Computed values

| formula | symmetry | method | result |
|---|---|---|---|
| Mo2BC | Cmcm | r²SCAN | enthalpy of formation -0.28 eV/atom |
| SrZnAsF | P4/nmm | r²SCAN | D_calc 5.35 g/cc; ΔE vs. competing phases -18 meV per atom; E_coh 3.87 eV/atom |